Q: What does HSE06 on r2SCAN geometries give for an In atom (bonded to 5 O; 3.98 Å from the defect) at an O vacancy with one H 3.2 Å away (charge -1; as H on metal; the missing O was bonded to 3 In and 1 Ga; the metals nearest to the vacant site are Ga at 1.7 Å, In at 1.8 Å, In at 2.5 Å, Ga at 3.6 Å and Ga at 3.7 Å) in amorphous InGaO_x (In/Ga = 1/1) (remark: such values missed their lab check, which had only other elements; a learned potential made the glass; metals trap two of the electrons, and in HSE06 such forms are almost never as stable as charge +1)?
A: The ¹¹⁵In quadrupole coupling C_Q (eQV_zz/h) is -399 MHz.

Q: What does PBEsol ΔSCF on HSE06 geometries give for a Ga atom (bonded to 3 O at 1.81 to 1.91 Å and 1 Ga at 2.44 Å; 2.2 Å from the defect's centre; 6.6 Å into the amorphous InGa3Zn2O8 from the other interface) at an O vacancy with added 2 H (charge +2; 5.9 Å into the amorphous InGa3Zn2O8 from the interface) in a stack of amorphous InGa3Zn2O8 with an amorphous HfO2 overlayer (remark: atoms' shifts narrowly missed their lab check; one small model of the interface; includes a wider rearrangement of the stack; atoms move off their sites; the passivant doesn't stay bonded at the defect)?
A: The Ga 2p core-electron binding energy shift (ΔCEBE), zeroed at the interior average of the amorphous InGa3Zn2O8 film without the defect is -0.19 eV, the Ga 2p binding energy shift due to initial-state effects, relative to the line averaged over the interior of the amorphous InGa3Zn2O8 before the defect is introduced is 0.35 eV and the Ga 2p final-state shift, referenced to the mean peak position in the interior of the pristine amorphous InGa3Zn2O8 is -0.54 eV.

Q: What does r2SCAN on HSE06 geometries give for Sn on C's site next to a vacancy of C in C [Fd-3m] (charge 0, spin 1, about D3d symmetry, nucleus: C with 4 C at 1.54 to 1.55 Å, 2.41 Å from the atom with the most spin, mean of 6 alike)?
A: The Voronoi spin population of the atom is 0.018 electrons.

Q: What does LAK on r2SCAN geometries give for heavily doped AlAs (F-43m) with 1.56% substitution of Al by Si ([Si] = 3.4×10²⁰ cm⁻³) (periodic array of neutral dopants, at the undoped r2SCAN lattice, no spin-orbit coupling) (remark: not checked against measurements)?
A: The EF − E_CBM is 0.172 eV.

Task: estimate the optB88-vdW on rev-vdW-DF2 geometries result for an ordered monolayer of the thiol C11H24S (R-SH → RS* + H*, R = undecyl, H* on a surface anion) on adsorbate-free rutile-type TiO2(110) (remark: not checked against measurements; sensitive to the slab's thickness; a small difference, which magnifies errors; at one density or more, protons moved, so the layer isn't quite the equation's product).
Answer: differential reaction energy per molecule from 2.61 to 3.49 molecules/nm² (negative = favorable) -2.0 eV

Q: What does PBEsol on r2SCAN geometries give for vacancy-assisted Be migration in TiSi2 [Cmcm] (on Si's site, paired with a vacancy of Si, axes a < c < b, rich limits set by the pure elements or spontaneous vacancies, ignoring other compounds) (remark: the same calculation in r2SCAN missed its lab check; diffusion in real samples may be far faster)?
A: The activation energy of diffusion with equilibrium vacancies, Ti-rich is 1.31 eV and the activation energy of diffusion with equilibrium vacancies, Si-rich is 2.32 eV.

Task: estimate the LAK on r2SCAN geometries result for a Zn atom (bonded to 4 O at 1.90 to 2.07 Å) in amorphous GaZnO_x (Ga/Zn = 1/2) (defect-free, quenched sample 5) (remark: such values missed their lab check; a learned potential made the glass).
Answer: ⁶⁷Zn NQCC (C_Q) 24.8 MHz

Task: estimate the HSE06 hybrid DFT result for the Ce(Ga) defect in ordered Ga0.75Al0.25P [P-43m] (an ordered alloy).
Answer: shortest Ce–P separation, defect charge 0 2.72 Å and Δr(Ce) from the lattice site, q = 0 0.16 Å

Q: What does rev-vdW-DF2 give for F loss from adsorbed IrF6 to give IrF5* and F* on the Al/Ir termination of IrAl(110) after preadsorption of 3.9 C2H5/nm² (1.02 nm² cell) (remark: this method missed its lab check on clean surfaces' barriers; the clean surface's value is doubtful)?
A: The TS energy shift, covered minus clean surface, gas-referenced is -0.58 eV.

Q: What does DFT-LDA give for a parallel MgBr2 on HfSe2 bilayer at the 50% point between AbC AbC and AbC BcA stacking (sites lettered from the bottom, anions in capitals, strained to a common lattice) (remark: not checked against measurements)?
A: The stacking energy relative to AbC AbC is 18.18 meV per unit cell, the van der Waals gap (distance between facing atomic planes) is 3.203 Å and the electrostatic potential jump from the vacuum below to the vacuum above is 127.0 mV.

Task: estimate the r2SCAN with a full core hole result for an O atom (neighbours Ga at 1.87 Å (which has 4 O), Zn at 1.99 Å (4 O), Zn at 2.04 Å (4 O), Zn at 2.08 Å (4 O)) in amorphous GaZnO_x (Ga/Zn = 1/1) (defect-free, quenched sample 8, 1 eV broadening, energy scale calibrated to ZnO's measured peak) (remark: such values missed their lab check; a learned potential made the glass).
Answer: onset energy of the oxygen K-edge NEXAFS spectrum at the 0.25 Mb level 532.68 eV, centroid energy of the O K-edge absorption spectrum between 528 and 548 eV 538.58 eV, O K-edge NEXAFS peak position (1st of 2) 534.6 eV and energy of the 2nd of 2 peaks in the O K-edge XANES 539.2 eV

Task: estimate the optB88-vdW//rev-vdW-DF2 result for the elementary step CH3N* → CH3* + N* on the Al/Cu-terminated η2-CuAl(001) surface, with cell axes ordered b < c < a (remark: not checked against measurements).
Answer: surface reaction energy ΔE, each adsorbate in its own cell -0.23 eV

Q: What does RPBE//rev-vdW-DF2 give for OH(ads) on Rh(211) precovered with cyclopentadienyl (Cp) groups at 1.7 per nm² (1.78 nm² cell) (remark: the same calculation in rev-vdW-DF2 missed its lab check on clean surfaces; the search may have missed a lower arrangement of the layer; the clean surface's cell may differ in width)?
A: The coverage-induced change in adsorption energy from the clean surface (positive if weaker) is 0.05 eV.

Q: What does RPBE//r2SCAN+rVV10 give for the reaction O-Co(EtCp)* + H2O → O-Co(OH)* + EtCpH (co-reactant's ligand exchange; following O-H* + Co(EtCp)2 → O-Co(EtCp)* + EtCpH; the grafted Co is bonded to one O and one OH of the surface) on hydroxylated α-cristobalite SiO2(101) with 4.9 single silanols per nm² (1.63 nm² cell) (remark: r2SCAN+rVV10 missed its lab check on barriers; a spin crossing wasn't calculated; its electronic state is in doubt)?
A: The energy barrier measured from the adsorbed state is 1.19 eV and the overall kinetic barrier for reaction and desorption (largest cumulative climb between any state and a later one) is 1.19 eV.

Task: estimate the DD-PBE0 on HSE06 geometries result for the Si(Al) defect in theta-Al2O3 [C2/m] (charge 0, spin 1/2, on the Al site with 4 O at a mean 1.77 Å, about C1 symmetry, nucleus: Si with 4 O at 1.69 to 1.75 Å, part of the defect and with the most spin) (remark: this charge is never the stable one).
Answer: Voronoi spin population of the atom 0.376 electrons

Task: estimate the TASK result for interstitial-type Zn defect near the boundary of non-crystalline HfO2 on non-crystalline In3GaZn2O8 (3.9 Å into the amorphous HfO2 from interface 2, bonded to 5 O at charge +2) (remark: one site in one model; shallow levels aren't counted).
Answer: q for E_VBM ≤ EF ≤ E_CBM in a-In3GaZn2O8 2 e

Task: estimate the PBEsol ΔSCF on HSE06 geometries result for a Ga atom (bonded to 5 O at 1.84 to 2.07 Å; 2.3 Å from the defect's centre; 6.9 Å into the β-Ga2O3 from the other interface) at an O vacancy (charge +2; 6.0 Å into the β-Ga2O3 from the interface) in a stack of a-Al2O3/β-Ga2O3(-201) (remark: atoms' shifts narrowly missed their lab check; one small model of the interface; the glass has partly ordered).
Answer: XPS binding-energy shift of Ga 2p from the same atom's defect-free value 0.82 eV, initial-state Ga 2p binding energy shift relative to the same atom in the defect-free structure 0.93 eV and final-state (screening) contribution to the Ga 2p binding energy shift relative to the same atom in the defect-free structure -0.11 eV

Task: estimate the PBE0-D3(BJ)//ωB97X-D3(BJ) result for the gas-phase dissociative electron attachment e⁻ + ScCl2(OtBu) → ScCl(OtBu) + Cl⁻ (remark: not checked against measurements).
Answer: thermodynamic threshold energy at 0 K 1.69 eV

Q: What does rev-vdW-DF2 give for the band of the C-O stretch of O bonded to C and two Mo (the lower in wavenumber of 2 such; one mode per cell) at the reacting site after the step W(CO)6 → W(CO)5* + CO* on bare (110)-oriented Mo (1.1 nm² cell) (remark: such values missed their lab check in r2SCAN+rVV10; the product may have lower forms)?
A: The ω_harm is 1052 cm^-1.

Task: estimate the rev-vdW-DF2 result for an ordered monolayer of the alkyne C8H6 (R-C≡CH → RCC* + ½ H2, R = phenyl) on Ag(111) (clean surface) (4.63 molecules per nm², 2 per cell) (remark: this kind of calculation missed its lab check; such tilts were far too large).
Answer: average chain tilt angle with respect to the surface normal 13 degrees

Q: What does r2SCAN meta-GGA give for a La(Zr)-Ti(Zr) pair in monoclinic ZrO2 [P21/c] (in its lowest form at each charge) (remark: not checked against measurements)?
A: The trace of the relaxation volume tensor for q = -1, EF at the VBM is 11.6 Å^3, the relaxation volume ΔV_rel of the -1 charge state, Fermi energy at the conduction band edge is 11.5 Å^3, the formation energy shift per percent of tensile biaxial (001) strain, q = -1, at EF = EV is -108 meV/% and the strain derivative of the defect formation energy under uniaxial tension along [100], charge state -1, Fermi level at the VBM is -90 meV/%.

Task: estimate the r2SCAN+rVV10 result for adsorbed HCOOH on a hydroxylated rutile SnO2(110) slab with 4.7 terminal OH and 4.7 bridging OH per square nanometre (coverage 0.78 per nm², intact) (remark: not checked against measurements; depends on the slab's thickness).
Answer: E_slab+ads − E_slab − E_ads,free -0.77 eV

Task: estimate the r2SCAN on HSE06 geometries result for the Rh(Ga) defect in GaN (charge -1, spin 3/2, about C3v symmetry, nucleus: Ga with 4 N at 1.90 to 1.96 Å, 3.2 Å from the atom with the most spin, mean of 3 alike).
Answer: ⁶⁹Ga quadrupolar coupling constant CQ -10.8 MHz and Voronoi spin population of the atom 0.007 electrons

Q: What does r2SCAN ΔSCF on r2SCAN+rVV10 geometries give for a surface Hf atom (bonded to 5 O and F, and to O of the adsorbate; 3.4 Å below the adsorbate-free surface's top heavy atom) beside intact adsorbed MoO2Cl2 on F-terminated amorphous HfO2 (6.7 F nm⁻²) (coverage 0.84 per nm²) (remark: its lab check passed, but had no case like this; one small patch, and a learned potential made the glass; the surface is metastable, as it has a lower form; at best metastable, as a reacted form is lower; less sure for a transition metal in a compound)?
A: The XPS chemical shift of Hf 4f7/2 from the substrate component is 0.50 eV, the Hf 4f7/2 initial-state shift vs. the substrate line is 0.46 eV and the final-state (screening) contribution to the Hf 4f7/2 binding energy shift from the substrate line is 0.04 eV.

Task: estimate the binary-encounter-Bethe (BEB) theory on G0W0 levels//ωB97X-D3(BJ) result for gaseous SiCl2 (name: silicon dichloride) (remark: not checked against measurements).
Answer: total ionisation cross section σ_ion for 12 eV electrons 0.336 Å², total ionisation cross section σ_ion for 15 eV electrons 1.73 Å², total ionisation cross section σ_ion for 20 eV electrons 4.36 Å², total ionisation cross section σ_ion for 30 eV electrons 7.67 Å², total ionisation cross section σ_ion for 50 eV electrons 9.98 Å² and total ionisation cross section σ_ion for 70 eV electrons 10.2 Å²

Task: estimate the RPBE//rev-vdW-DF2 result for surface-bound Al(CH3)F on aluminum-terminated NiAl(100) (remark: the same calculation in rev-vdW-DF2 missed its lab check).
Answer: energy of formation from Al(s), CH4(g), HF(g) and H2(g) -1.82 eV

Q: What does HSE06 on r2SCAN geometries give for an O atom (bonded to 4 Zn; 3.12 Å from the defect) at interstitial H (charge -1; as a hydroxyl; nearest metals Zn at 2.5 Å, Zn at 2.6 Å, Zn at 2.7 Å, Zn at 2.8 Å and Zn at 2.9 Å) in amorphous GaZnO_x (Ga/Zn = 1/5) (remark: such values missed their lab check; a learned potential made the glass; metals trap two of the electrons, and in HSE06 such forms are almost never as stable as charge +1; includes a lasting rearrangement of the glass)?
A: The ¹⁷O quadrupole coupling C_Q (eQV_zz/h) is 2.05 MHz.

Task: estimate the PBEsol on rescaled r2SCAN geometries result for the bound N–vacancy pair, with the vacancy on the O site, in RuO2 [P42/mnm] (N next to 3 Ru, including the vacancy's formation, N taken from NH3 with release of H2, removed O referred to the pure element) (remark: not checked against measurements; run without spin, though r2SCAN would give the crystal moments).
Answer: solution energy without ZPE correction 3.46 eV and energy of dissolution (r2SCAN ZPVE included) 3.05 eV

Task: estimate the HSE06 on r2SCAN geometries result for a Zn atom (bonded to 3 O and 1 H; to 4 O without the defect; 1.81 Å from the defect) at interstitial H (charge -1; as H on metal; nearest metals Zn at 1.7 Å, Zn at 1.8 Å, Zn at 2.8 Å, Zn at 3.0 Å and In at 3.0 Å) in amorphous In-Ga-Zn oxide (In:Ga:Zn = 1:1:2) (remark: such values missed their lab check; a learned potential made the glass; usually not the lowest form at this charge).
Answer: ⁶⁷Zn NQCC (C_Q) 17.5 MHz

Task: estimate the DFT (PBEsol) result for a single Bi adatom on Pd(100) (remark: the same calculation in r2SCAN+rVV10 missed its lab check on metal adatoms).
Answer: energy change on adsorbing an isolated atom on the surface (negative if bound) -5.251 eV

Task: estimate the DD-RSH-CAM result for Zr on In's site in InAlP2 [P-4m2] (remark: a lower state may be missing; this method missed its lab check on levels).
Answer: luminescence band width at 300 K for capture of a hole by the defect with charge 0 0.24 eV

Q: What does RPBE on r2SCAN geometries give for the recoil ejection of Mo from the surface of monolayer of MoS2, then modified (S replaced by O: 8.6 per nm²) (kick along the outward normal to the Mo atom, which has 3 Mo-S and 3 Mo-O bonds to the surface and lies 1.63 Å below the highest atom, 1.40 nm² cell at 0 K) (remark: not checked against measurements)?
A: The single-point removal energy of neutral Mo with no geometry optimization is 12.52 eV.